1. TaN(11$\bar{2}$0) [P$\bar{6}$m2] deposited on rhombohedral ZnGeO$_{3}$(0001): r2SCAN+rVV10 minimum distance across the interface d$_{min}$ 1.98 angstrom, interface dipole (ID) 1.29 eV